Calculated properties

DFT (r2SCAN) gives weberite (AlMgNa2F7) a magnetic moment of 0.00 μB per atom.

DFT (r2SCAN) gives Pd2LaP2 (space group I4/mmm, no. 139) a magnetic moment of 0.00 μB per atom.

r2SCAN ΔSCF with a full core hole gives the F-Si(O)(O)-O-Si-Cl dimer structure a Si 2p shift of the right atom of 1.74 eV.

DFT (r2SCAN) gives NaAlH4 (space group I41/a) a calculated band gap of 5.21 eV.